Computed values

[r2SCAN+SOC] Y₅Ti₃N₈ (yttrium titanium nitride) [I4/mmm], C2/m ordered phase, 58% dissimilar pairs: electronic DOS in a window of about ±0.4 eV centered on the Fermi energy = 0.278 states/eV per atom
[r²SCAN] intermetallic Nb₃Co₂Rh [Cm], P = 6 GPa: electronic DOS in a window of about ±0.4 eV centered on the Fermi energy = 0.985 states/eV per atom